NbFeCo3Cu3 (space group P-4m2)
functional: SevenNet-l3i5 (machine-learned potential)
volume per atom: 12 Å3/atom

Ge<sub>5</sub>C<sub>7</sub> (space group #8), -2.25% (010) biaxial strain, out-of-plane dimension fixed
functional: LDA
density of electronic states g(E) within roughly 0.4 eV on either side of the Fermi level: 0.137 states/eV per atom